First-principles data

Crystal, Case, Method, Remark, "Binding energy of the Mo 3d5/2 photoemission line (zero at the Fermi level, calibrated using one measured line) [eV]", XPS chemical shift of Mo 3d5/2 from the substrate component [eV]
Mo(110)-(2×1) with 0.5 ML of O in threefold hollow sites, "surface Mo atom (bonded to 2 O and 10 Mo, and to O of the adsorbate; 1.1 Å below the adsorbate-free surface's top heavy atom) beside reacted N2O (split into N2 (on Mo) and O (on Mo)), adsorption density 0.89 nm⁻²", PBEsol ΔSCF on r2SCAN+rVV10 geometries, other products may be lower, 228.55, 0.65